Simulation summary

crystal & symmetry & case & theory & result \\
\hline
GeSc$_{2}$Te$_{4}$ & I-4m2 & - & GGA-PBEsol & a 5.832 Å; unit-cell edge length c 11.53 Å; mass per unit volume 5.698 g/cm^3; nearest-neighbor distance averaged over all atoms 2.883 Å; shortest bond length from Sc to its first coordination sphere 2.851 Å; largest Sc–ligand distance in the first coordination shell 2.916 Å \\
CdIn$_{4}$O$_{8}$Zn & F-43m & (110) plane strained biaxially by +1% & MACE-MPA-0 (machine-learned potential) & V/N 14.0 Å³ per atom \\